{"compound": "bare Si(100), with buckled dimers (p(2×2))", "system": "Cl atom (bonded to Si of the surface; one of 3 alike) of reacted NbCl5 (split into Cl2Nb (on Si) and 3 × Cl (on Si)), coverage 0.85 per nm²", "method": "HSE06 ΔSCF on r²SCAN+rVV10 geometries", "remark": "its lab check passed, but had no case like this; other products may be lower", "core-level Cl 2p3/2 binding energy (from the vacuum level of the adsorbate-free surface, calibrated to one measured line) [eV]": 203.84}
{"compound": "clean (001) face of HfO₂ in the monoclinic phase", "system": "Cl atom (in ClMoO2; bonded to Mo, and to Hf of the surface) of reacted MoO2Cl2 (split into ClMoO2 (on Hf and O) and Cl (on Hf)), adsorption density 0.95 nm⁻²", "method": "r²SCAN ΔSCF on r²SCAN+rVV10 geometries", "remark": "its lab check passed, but had no case like this; the surface is metastable, as it has a lower form; other products may be lower", "core-level Cl 2p3/2 binding energy (from the vacuum level of the adsorbate-free surface, calibrated to one measured line) [eV]": 203.88}
{"compound": "SiO₂(101) (α-cristobalite, single SiOH: 4.9 nm⁻²)", "system": "Cl atom (in Cl3H3MoN2; bonded to Mo; accepting 2 H bonds from O) of the adsorbed product of the step O-MoCl4* + N2H4 → O-MoCl3(NHNH2)* + HCl (earlier: MoCl5 binds at O-H and loses Cl as HCl), adsorption density 0.61 nm⁻²", "method": "r²SCAN ΔSCF on r²SCAN+rVV10 geometries", "remark": "its lab check passed, but had no case like this; the product may have lower forms", "core-level Cl 2p3/2 binding energy (from the vacuum level of the adsorbate-free surface, calibrated to one measured line) [eV]": 204.06}
{"compound": "bare NiSi(010), in the setting Pnma, whose b is the shortest axis", "system": "Cl atom (in Cl3Ta; bonded to Ta, and to Ni of the surface; one of 2 alike) of reacted TaCl5 (split into Cl3Ta (on Ni and Si) and 2 × Cl (on Si)), coverage 0.89 per nm²", "method": "r²SCAN ΔSCF on r²SCAN+rVV10 geometries", "remark": "its lab check passed, but had no case like this; the thin slab distorts; the surface is metastable, as it has a lower form; other products may be lower", "core-level Cl 2p3/2 binding energy (from the Fermi level, calibrated to one measured line) [eV]": 199.24}